First-principles data

| crystal | space group | functional | theoretical optical absorption onset relative to Eg [eV] | direct absorption edge (α = 10 μm⁻¹) [eV] | maximum theoretical PV efficiency for a 0.5-micrometer-thick absorber (direct absorption only) [%] |
|---|---|---|---|---|---|
| Cs4AsBr | C2/c | r2SCAN+rVV10 shifted to the HSE06 gap | 0.26 | 1.23 | 9.9 |